Relaxed structures from a DFT study of interstitial Ni at the C core of the Frank partial of vacancy type in SiC (P63mc)

They can include metastable forms and reference structures, such as a clean host or a free molecule. Learned potentials proposed many of the starting structures, and made any amorphous part.

The defect in the dipole's cell (C360NiSi360, charge -2), relaxed in r2SCAN:
721
Lattice="15.9459 -19.0004 0.0069 16.0182 19.0004 0.1043 0 0 12.3107" pbc="T T T"
Si 19.473 -8.419 0.047
C 14.2 -6.49 0.041
C 5.355 4.985 0.041
Si 21.261 -10.858 0.051
C 21.252 -8.977 0.053
Si 24.802 -8.024 0.069
C 19.482 -6.536 0.061
Si 15.984 -5.925 0.056
Si 21.239 -5.851 0.066
C 16.032 -4.058 0.082
C 21.253 -3.993 0.078
C 10.72 -3.733 0.055
Si 17.798 -3.431 0.084
Si 12.556 -3.345 0.084
Si 22.993 -3.3 0.071
C 17.869 -1.563 0.105
Si 16.132 -0.934 0.121
Si 21.351 -0.897 0.096
C 16.105 0.93 0.138
C 21.237 0.92 0.128
Si 19.524 1.542 0.122
C 8.982 2.879 0.113
C 14.286 3.408 0.135
C 19.486 3.417 0.108
Si 10.732 3.75 0.138
Si 21.256 3.962 0.1
Si 16.029 4.052 0.119
C 10.692 5.614 0.107
Si 7.119 5.794 0.073
C 21.278 5.835 0.09
C 16.008 5.927 0.103
Si 12.46 6.378 0.106
Si 17.773 6.561 0.095
C 7.127 7.689 0.071
C 12.471 8.258 0.091
C 17.768 8.456 0.083
Si 10.665 8.698 0.086
Si 15.993 9.072 0.085
C 10.667 10.575 0.072
C 12.699 -1.519 0.159
Si 10.991 -0.882 0.205
Si 14.375 1.547 0.165
C 11.005 0.908 0.252
Si 9.16 0.979 0.34
C 8.009 -3.36 1.412
Si 4.447 -2.328 1.44
C 4.411 -0.373 1.418
Si 6.179 0.269 1.386
C 16.782 -16.751 1.497
C 18.616 -14.185 1.539
C 13.24 -14.037 1.523
Si 15.033 -13.488 1.53
C 9.735 -11.107 1.528
Si 13.289 -10.826 1.544
C 7.948 -8.403 1.507
Si 11.518 -8.159 1.541
C 6.169 -5.694 1.484
Si 7.979 -5.255 1.468
C 2.624 -2.915 1.463
Si 0.784 0.323 1.457
C 6.323 2.39 1.506
Si 2.653 2.888 1.494
Si 20.389 -13.458 1.578
C 15.048 -11.568 1.551
C 20.394 -11.546 1.593
Si 18.602 -10.974 1.571
C 18.596 -9.081 1.581
C 13.271 -8.933 1.556
C 23.928 -8.732 1.607
Si 16.83 -8.448 1.575
Si 22.121 -8.289 1.597
C 16.845 -6.562 1.593
C 22.12 -6.426 1.604
C 11.527 -6.278 1.554
Si 18.612 -5.927 1.601
Si 13.344 -5.837 1.582
Si 23.869 -5.695 1.607
C 18.647 -4.059 1.619
C 13.403 -3.989 1.619
C 23.844 -3.882 1.609
Si 15.187 -3.417 1.625
Si 20.4 -3.394 1.619
Si 9.825 -3.034 1.593
Si 25.489 -2.948 1.608
C 29.113 -2.933 1.6
C 20.485 -1.542 1.634
Si 24.218 -1.064 1.603
Si 18.731 -0.931 1.644
C 30.902 -0.307 1.584
C 25.293 0.466 1.575
Si 27.188 0.526 1.592
C 27.377 2.521 1.608
Si 29.187 3.023 1.61
Si 8.044 3.339 1.636
C 22.097 3.347 1.639
Si 23.884 3.778 1.613
Si 18.643 4.045 1.647
C 8.032 5.244 1.619
C 23.937 5.636 1.617
C 13.37 5.84 1.648
C 18.64 5.925 1.635
Si 25.756 5.99 1.624
Si 9.781 6.111 1.639
Si 15.126 6.533 1.64
Si 20.421 6.488 1.628
C 9.8 7.994 1.625
Si 7.985 8.395 1.611
C 15.123 8.42 1.627
C 20.418 8.377 1.618
Si 23.995 8.704 1.619
Si 13.331 8.945 1.627
Si 18.658 9.064 1.619
C 13.321 10.844 1.613
C 18.643 10.966 1.608
Si 11.512 11.312 1.61
Si 22.205 11.395 1.606
Si 16.86 11.625 1.608
C 11.497 13.224 1.603
C 16.842 13.548 1.597
Si 13.217 14.095 1.6
Si 18.638 14.16 1.588
Si 14.971 16.755 1.585
C 15.276 -1.554 1.662
Si 13.551 -0.918 1.691
C 13.546 0.924 1.713
C 18.669 0.928 1.661
Si 22.192 1.478 1.674
Si 16.945 1.559 1.671
C 11.673 3.319 1.685
C 16.888 3.437 1.658
Si 13.406 3.987 1.671
C 9.948 -1.2 1.772
Si 11.804 1.5 1.763
C 8.751 -0.095 2.003
C 7.284 -0.587 2.568
Si 7.181 -2.535 2.892
C 14.047 -16.692 3.041
Si 15.869 -16.098 3.043
Si 8.852 -7.87 3.046
C 8.84 -5.971 3.022
Si 5.315 -4.965 3.015
C 5.346 -3.016 2.98
C 1.696 -0.327 2.995
Si 3.513 0.308 2.969
C 3.575 2.245 3.026
C 15.916 -14.17 3.067
Si 17.708 -13.548 3.08
Si 12.384 -13.302 3.065
C 17.718 -11.628 3.103
C 12.39 -11.385 3.079
Si 15.943 -10.966 3.095
Si 21.264 -10.861 3.133
Si 10.639 -10.582 3.07
C 15.939 -9.071 3.108
C 21.256 -8.979 3.134
C 10.605 -8.688 3.074
Si 14.182 -8.368 3.1
Si 19.475 -8.421 3.125
Si 24.802 -8.025 3.147
C 14.201 -6.491 3.119
C 19.483 -6.538 3.139
C 24.804 -6.159 3.146
Si 15.986 -5.926 3.134
Si 21.24 -5.852 3.144
Si 10.668 -5.586 3.09
Si 26.521 -5.247 3.148
C 10.715 -3.722 3.13
Si 22.993 -3.3 3.148
C 26.492 -3.324 3.146
Si 28.159 -2.322 3.139
C 23.151 -1.416 3.148
C 28.081 -0.271 3.131
Si 29.959 0.352 3.129
Si 24.453 1.259 3.104
Si 5.382 2.951 3.056
C 24.712 3.097 3.147
C 5.372 4.905 3.098
Si 7.116 5.765 3.15
C 7.127 7.67 3.146
C 10.666 10.571 3.149
C 21.305 10.832 3.146
Si 14.176 11.554 3.15
Si 19.541 11.573 3.144
C 14.149 13.494 3.14
C 19.53 13.496 3.129
Si 15.929 14.184 3.135
C 15.904 16.112 3.124
Si 17.721 16.745 3.109
C 16.033 -4.058 3.159
C 21.254 -3.994 3.155
Si 17.798 -3.431 3.161
Si 12.554 -3.343 3.16
C 17.869 -1.563 3.183
C 12.689 -1.516 3.232
Si 16.133 -0.933 3.198
Si 21.351 -0.897 3.174
C 16.105 0.93 3.214
C 21.237 0.92 3.206
Si 14.375 1.548 3.24
Si 19.524 1.542 3.199
C 8.983 2.866 3.192
Si 26.543 3.314 3.151
C 14.286 3.409 3.212
C 19.486 3.417 3.186
Si 10.73 3.747 3.214
Si 21.256 3.962 3.178
Si 16.03 4.052 3.197
C 26.61 5.246 3.162
C 10.688 5.607 3.184
C 21.278 5.835 3.167
C 16.008 5.928 3.181
Si 23.078 6.308 3.157
Si 12.458 6.377 3.183
Si 17.773 6.562 3.173
C 23.078 8.19 3.156
C 12.469 8.256 3.168
C 17.768 8.457 3.161
Si 10.662 8.691 3.163
Si 21.324 8.937 3.156
Si 15.994 9.073 3.162
C 15.976 10.977 3.15
Si 10.978 -0.878 3.28
C 11.029 0.911 3.333
Si 9.211 1.015 3.43
Si 6.332 0.239 4.31
C 4.478 -0.358 4.447
Si 7.976 -5.243 4.539
C 8.002 -3.332 4.475
C 2.629 -2.908 4.541
Si 4.455 -2.314 4.51
Si 0.772 0.323 4.543
C 16.782 -16.752 4.577
C 18.617 -14.191 4.616
C 13.239 -14.037 4.601
Si 15.031 -13.488 4.609
Si 20.403 -13.498 4.645
C 15.046 -11.568 4.629
C 9.734 -11.107 4.605
Si 18.608 -10.986 4.647
Si 13.288 -10.826 4.622
C 13.271 -8.933 4.633
C 7.947 -8.404 4.583
Si 11.519 -8.158 4.617
C 11.527 -6.276 4.628
C 6.17 -5.689 4.559
C 6.338 2.3 4.568
Si 2.656 2.886 4.575
C 20.402 -11.572 4.662
C 18.601 -9.088 4.658
C 23.928 -8.737 4.684
Si 16.832 -8.452 4.653
Si 22.123 -8.289 4.675
C 16.848 -6.565 4.67
C 22.121 -6.427 4.682
Si 18.614 -5.928 4.679
Si 13.345 -5.837 4.658
Si 23.869 -5.695 4.684
C 18.648 -4.06 4.696
C 13.403 -3.988 4.693
C 23.844 -3.882 4.687
Si 15.187 -3.417 4.701
Si 20.4 -3.394 4.697
Si 9.822 -3.022 4.667
Si 25.488 -2.948 4.686
C 29.113 -2.934 4.678
C 15.275 -1.554 4.736
C 20.486 -1.542 4.712
Si 24.218 -1.064 4.681
Si 18.732 -0.931 4.721
C 30.895 -0.307 4.667
C 25.292 0.466 4.653
Si 27.187 0.526 4.67
C 18.669 0.928 4.738
Si 16.946 1.56 4.748
C 27.377 2.521 4.687
Si 29.187 3.023 4.689
Si 8.035 3.312 4.708
C 22.097 3.346 4.716
C 16.888 3.438 4.736
Si 23.884 3.777 4.691
Si 13.406 3.988 4.749
Si 18.643 4.045 4.725
C 8.028 5.224 4.696
C 23.937 5.636 4.694
C 13.369 5.841 4.725
C 18.64 5.925 4.712
Si 25.756 5.989 4.702
Si 9.778 6.103 4.717
Si 15.126 6.533 4.718
Si 20.421 6.488 4.705
C 9.799 7.987 4.703
Si 7.984 8.387 4.687
C 15.123 8.421 4.704
C 20.418 8.377 4.696
Si 23.995 8.703 4.696
Si 13.33 8.944 4.704
Si 18.659 9.065 4.697
C 13.321 10.843 4.69
C 18.644 10.967 4.686
Si 11.512 11.31 4.686
Si 22.206 11.397 4.683
Si 16.861 11.627 4.686
C 11.498 13.223 4.68
C 16.844 13.55 4.675
Si 13.218 14.094 4.678
Si 18.64 14.165 4.666
Si 14.969 16.754 4.664
C 9.949 -1.188 4.849
Si 13.55 -0.918 4.765
C 13.554 0.924 4.792
Si 11.817 1.502 4.847
Si 22.192 1.478 4.752
C 11.672 3.319 4.763
C 8.76 -0.074 5.082
C 7.285 -0.57 5.654
Si 7.186 -2.528 5.969
Si 3.556 0.306 6.021
C 14.047 -16.692 6.12
Si 15.871 -16.098 6.122
C 15.917 -14.17 6.145
Si 12.384 -13.302 6.142
Si 10.639 -10.582 6.146
Si 8.853 -7.871 6.119
C 8.842 -5.973 6.09
Si 5.318 -4.964 6.092
C 5.351 -3.014 6.054
C 1.717 -0.327 6.063
C 3.586 2.24 6.102
Si 5.4 2.918 6.129
Si 17.711 -13.551 6.158
C 17.719 -11.631 6.179
C 12.39 -11.386 6.157
Si 15.944 -10.967 6.172
Si 21.266 -10.868 6.204
C 15.94 -9.072 6.186
C 21.257 -8.983 6.208
C 10.606 -8.689 6.15
Si 14.182 -8.368 6.177
Si 19.476 -8.423 6.202
Si 24.803 -8.026 6.224
C 14.202 -6.491 6.195
C 19.484 -6.539 6.216
C 24.804 -6.16 6.223
Si 15.987 -5.927 6.21
Si 21.24 -5.852 6.222
Si 10.669 -5.586 6.163
Si 26.521 -5.247 6.225
C 16.034 -4.059 6.235
C 21.253 -3.994 6.233
C 10.717 -3.721 6.2
Si 17.799 -3.432 6.238
Si 12.556 -3.343 6.234
Si 22.993 -3.3 6.226
C 26.492 -3.324 6.224
Si 28.159 -2.322 6.217
C 23.151 -1.416 6.226
C 28.08 -0.271 6.21
Si 29.956 0.352 6.209
Si 24.453 1.259 6.183
C 24.711 3.097 6.225
Si 26.543 3.314 6.229
C 5.382 4.883 6.171
C 26.609 5.246 6.24
Si 7.119 5.755 6.226
C 21.277 5.835 6.245
Si 23.078 6.308 6.235
Si 17.773 6.562 6.25
C 7.129 7.663 6.222
C 23.078 8.189 6.234
C 12.469 8.255 6.246
C 17.768 8.456 6.238
Si 10.662 8.69 6.24
Si 21.324 8.937 6.232
Si 15.994 9.073 6.239
C 10.666 10.57 6.226
C 21.306 10.832 6.222
C 15.976 10.978 6.227
Si 14.176 11.554 6.227
Si 19.542 11.573 6.222
C 14.15 13.494 6.217
C 19.533 13.497 6.206
Si 15.93 14.185 6.212
C 15.907 16.114 6.201
Si 17.727 16.747 6.185
C 17.871 -1.563 6.258
C 12.693 -1.517 6.306
Si 16.136 -0.933 6.273
Si 21.351 -0.897 6.252
C 16.109 0.93 6.291
C 21.236 0.919 6.284
Si 14.38 1.548 6.319
Si 19.523 1.542 6.277
C 8.982 2.863 6.272
C 14.286 3.409 6.29
C 19.486 3.417 6.264
Si 10.729 3.746 6.293
Si 21.256 3.962 6.255
Si 16.03 4.052 6.274
C 10.687 5.606 6.262
C 16.008 5.928 6.258
Si 12.458 6.376 6.261
Si 10.984 -0.877 6.356
C 11.035 0.912 6.412
Si 9.218 1.015 6.514
Si 6.349 0.224 7.344
C 8.017 -3.364 7.537
C 4.493 -0.365 7.514
C 6.172 -5.696 7.634
Si 7.983 -5.261 7.61
C 2.632 -2.91 7.618
Si 4.46 -2.321 7.583
Si 0.785 0.322 7.615
C 16.789 -16.753 7.654
C 18.621 -14.194 7.692
C 13.24 -14.037 7.678
Si 15.032 -13.488 7.686
Si 20.403 -13.491 7.711
C 15.047 -11.568 7.706
C 20.4 -11.565 7.73
C 9.735 -11.107 7.683
Si 18.607 -10.983 7.721
Si 13.289 -10.826 7.699
C 18.6 -9.086 7.735
C 13.272 -8.934 7.71
Si 16.832 -8.451 7.73
C 7.949 -8.404 7.659
Si 11.519 -8.16 7.693
C 16.847 -6.564 7.748
C 11.529 -6.279 7.702
Si 13.346 -5.838 7.734
Si 9.833 -3.033 7.743
C 30.901 -0.307 7.741
C 25.292 0.467 7.731
Si 27.187 0.526 7.748
C 6.35 2.288 7.659
Si 2.668 2.879 7.654
Si 18.641 14.162 7.743
Si 14.971 16.755 7.741
C 23.929 -8.735 7.759
Si 22.122 -8.29 7.751
C 22.121 -6.427 7.759
Si 18.613 -5.928 7.756
Si 23.869 -5.695 7.761
C 18.647 -4.06 7.774
C 13.406 -3.99 7.767
C 23.844 -3.882 7.764
Si 15.189 -3.418 7.777
Si 20.399 -3.394 7.774
Si 25.488 -2.948 7.763
C 29.114 -2.933 7.756
C 15.282 -1.555 7.811
C 20.485 -1.542 7.79
Si 24.218 -1.064 7.759
Si 13.559 -0.918 7.838
Si 18.731 -0.931 7.799
C 18.669 0.928 7.816
Si 22.192 1.478 7.83
Si 16.945 1.559 7.827
C 27.376 2.521 7.764
Si 29.187 3.023 7.766
Si 8.038 3.309 7.794
C 11.672 3.32 7.842
C 22.097 3.347 7.794
C 16.888 3.437 7.814
Si 23.884 3.777 7.769
Si 13.406 3.988 7.827
Si 18.643 4.045 7.803
C 8.03 5.225 7.776
C 23.937 5.636 7.772
C 13.37 5.841 7.802
C 18.64 5.925 7.79
Si 25.756 5.989 7.779
Si 9.779 6.104 7.796
Si 15.126 6.533 7.795
Si 20.421 6.488 7.783
C 9.799 7.989 7.781
Si 7.985 8.39 7.761
C 15.123 8.42 7.781
C 20.418 8.377 7.773
Si 23.995 8.703 7.773
Si 13.331 8.944 7.781
Si 18.658 9.064 7.774
C 13.321 10.844 7.767
C 18.643 10.965 7.762
Si 11.513 11.311 7.763
Si 22.206 11.393 7.759
Si 16.861 11.626 7.764
C 11.498 13.224 7.757
C 16.844 13.549 7.752
Si 13.218 14.095 7.755
C 9.963 -1.198 7.923
C 13.558 0.924 7.868
Si 11.822 1.504 7.925
C 8.767 -0.099 8.152
C 7.303 -0.659 8.643
Si 7.203 -2.592 9.029
C 5.352 -3.036 9.127
C 1.721 -0.33 9.137
Si 3.562 0.293 9.088
C 14.049 -16.692 9.196
Si 15.873 -16.098 9.197
C 15.919 -14.17 9.221
Si 17.713 -13.549 9.232
Si 12.384 -13.302 9.22
C 12.39 -11.386 9.235
Si 15.945 -10.966 9.249
Si 10.64 -10.582 9.224
C 10.607 -8.689 9.228
Si 8.854 -7.874 9.197
C 8.845 -5.978 9.169
Si 10.673 -5.594 9.239
Si 5.318 -4.979 9.168
C 3.6 2.233 9.187
Si 5.412 2.951 9.216
C 5.374 4.92 9.233
C 17.721 -11.628 9.255
Si 21.264 -10.861 9.277
C 15.939 -9.071 9.263
C 21.254 -8.979 9.284
Si 14.181 -8.368 9.255
Si 19.474 -8.42 9.279
Si 24.802 -8.025 9.301
C 14.2 -6.49 9.273
C 19.482 -6.537 9.294
C 24.803 -6.159 9.3
Si 15.985 -5.926 9.288
Si 21.239 -5.852 9.299
Si 26.521 -5.246 9.302
C 16.033 -4.058 9.314
C 21.253 -3.993 9.31
C 10.728 -3.735 9.273
Si 17.798 -3.431 9.316
Si 12.563 -3.347 9.309
Si 22.993 -3.3 9.304
C 26.492 -3.323 9.301
Si 28.16 -2.321 9.295
C 17.869 -1.563 9.337
C 23.15 -1.416 9.303
Si 21.35 -0.897 9.329
C 28.082 -0.271 9.287
Si 29.961 0.353 9.285
Si 24.453 1.259 9.261
C 24.712 3.098 9.302
Si 26.543 3.315 9.306
C 19.486 3.417 9.341
Si 21.256 3.962 9.333
C 26.61 5.246 9.317
C 10.69 5.61 9.341
Si 7.117 5.778 9.298
C 21.278 5.835 9.323
C 16.008 5.927 9.335
Si 23.079 6.309 9.313
Si 12.459 6.377 9.338
Si 17.773 6.561 9.328
C 7.127 7.68 9.296
C 23.078 8.19 9.312
C 12.47 8.257 9.323
C 17.768 8.456 9.315
Si 10.665 8.696 9.316
Si 21.324 8.936 9.311
Si 15.994 9.072 9.317
C 10.667 10.574 9.302
C 21.306 10.831 9.301
C 15.975 10.976 9.304
Si 14.176 11.554 9.304
Si 19.541 11.569 9.299
C 14.149 13.493 9.295
C 19.53 13.49 9.284
Si 15.929 14.183 9.29
C 15.906 16.112 9.278
Si 17.726 16.741 9.261
C 12.713 -1.522 9.376
Si 11.012 -0.883 9.423
Si 16.133 -0.934 9.352
C 16.107 0.929 9.371
C 21.237 0.919 9.361
Si 14.377 1.547 9.399
Si 19.524 1.542 9.355
C 8.981 2.867 9.362
C 14.286 3.408 9.368
Si 10.729 3.747 9.373
Si 16.029 4.052 9.352
C 11.036 0.908 9.479
Si 9.215 1.005 9.593
Si 6.345 -0.196 10.287
C 8.028 -3.37 10.625
C 4.461 -0.453 10.573
C 16.787 -16.751 10.728
C 7.949 -8.404 10.738
C 6.173 -5.694 10.715
Si 7.987 -5.262 10.692
C 2.615 -2.936 10.696
Si 4.436 -2.372 10.663
Si 0.79 0.323 10.69
Si 2.663 2.886 10.723
C 18.621 -14.187 10.767
C 13.241 -14.037 10.756
Si 15.033 -13.487 10.763
Si 20.4 -13.473 10.786
C 15.048 -11.568 10.783
C 20.4 -11.554 10.809
C 9.735 -11.107 10.761
Si 18.606 -10.978 10.799
Si 13.29 -10.826 10.777
C 18.598 -9.083 10.813
C 13.271 -8.933 10.788
C 23.928 -8.731 10.838
Si 16.83 -8.449 10.808
Si 22.121 -8.288 10.829
Si 11.519 -8.159 10.773
C 16.845 -6.562 10.826
C 22.12 -6.426 10.837
C 11.527 -6.278 10.784
Si 18.612 -5.927 10.834
Si 13.344 -5.837 10.814
Si 23.868 -5.695 10.839
C 13.403 -3.989 10.85
C 23.844 -3.882 10.842
Si 9.851 -3.052 10.815
Si 25.489 -2.948 10.841
C 29.114 -2.933 10.833
Si 24.218 -1.064 10.836
C 30.904 -0.307 10.818
C 25.293 0.466 10.808
Si 27.188 0.526 10.825
C 27.377 2.521 10.841
C 6.341 2.658 10.784
Si 29.188 3.023 10.843
Si 23.884 3.778 10.847
Si 7.986 8.396 10.839
C 13.321 10.844 10.845
C 18.643 10.965 10.841
Si 11.513 11.312 10.841
Si 22.206 11.394 10.839
Si 16.858 11.622 10.842
C 11.498 13.224 10.835
C 16.838 13.541 10.83
Si 13.218 14.095 10.833
Si 18.632 14.148 10.821
Si 14.972 16.755 10.818
C 18.646 -4.059 10.852
Si 15.187 -3.417 10.857
Si 20.399 -3.394 10.852
C 15.277 -1.555 10.893
C 20.485 -1.542 10.868
Si 13.552 -0.92 10.923
Si 18.731 -0.931 10.877
C 13.549 0.922 10.949
C 18.669 0.928 10.894
Si 22.192 1.478 10.907
Si 16.945 1.559 10.905
C 11.673 3.317 10.919
C 22.097 3.347 10.872
Si 8.051 3.421 10.868
C 16.888 3.437 10.892
Si 13.405 3.987 10.905
Si 18.643 4.045 10.88
C 8.055 5.298 10.853
C 23.937 5.637 10.85
C 13.37 5.841 10.88
C 18.639 5.925 10.868
Si 25.756 5.99 10.857
Si 9.789 6.131 10.873
Si 15.126 6.533 10.873
Si 20.421 6.488 10.861
C 9.806 8.006 10.859
C 15.123 8.42 10.859
C 20.418 8.377 10.851
Si 23.996 8.703 10.851
Si 13.331 8.945 10.859
Si 18.658 9.063 10.852
C 10.033 -1.232 10.98
Si 11.808 1.498 11.003
C 8.836 -0.187 11.169
C 7.448 -0.75 11.631
Ni 6.805 1.141 11.88
Si 7.22 -2.57 12.135
C 5.356 -3.014 12.215
C 1.73 -0.325 12.212
Si 3.579 0.309 12.171
C 14.048 -16.692 12.273
Si 15.872 -16.097 12.273
C 15.919 -14.169 12.298
Si 17.713 -13.546 12.31
Si 12.385 -13.302 12.297
C 17.722 -11.626 12.334
C 12.391 -11.385 12.312
Si 15.945 -10.965 12.327
Si 10.64 -10.582 12.302
C 15.938 -9.07 12.341
C 10.606 -8.689 12.307
Si 14.181 -8.367 12.333
Si 8.852 -7.871 12.278
C 8.841 -5.974 12.255
Si 10.67 -5.593 12.324
Si 5.32 -4.967 12.251
Si 24.454 1.259 12.338
C 3.586 2.26 12.256
Si 5.35 3.073 12.297
Si 17.727 16.742 12.338
C 24.803 -6.158 12.379
Si 26.521 -5.246 12.38
C 26.493 -3.323 12.379
Si 28.16 -2.321 12.372
C 23.151 -1.416 12.381
C 28.082 -0.271 12.364
Si 29.961 0.352 12.361
C 24.712 3.098 12.38
Si 26.543 3.315 12.384
C 26.61 5.246 12.395
Si 23.079 6.309 12.391
C 23.078 8.19 12.39
Si 21.324 8.936 12.389
C 21.306 10.831 12.379
C 15.975 10.975 12.384
Si 14.176 11.554 12.383
Si 19.542 11.571 12.378
C 14.149 13.494 12.373
C 19.532 13.493 12.363
Si 15.928 14.183 12.367
C 15.906 16.113 12.356
